formula & system & method & remark & change in vacuum-level offset upon doping (positive-polarization face minus negative-polarization face) [eV] \\
\hline
isolated slab with 6 metal-atom layers built from bulk ferroelectric Pca21 HfO$_2$ in the (001) orientation & polar axis c, 1×2 cell, with 2 × (OH⁻ added on the positive face and H⁺ added on the negative face), doped with 1 Al for Hf and 1 interstitial H per 52 Å² cell, dopants in the outermost cation layer at the polarization's positive face & r2SCAN+rVV10 & not checked against measurements; sensitive to the arrangement of H & -0.30 \\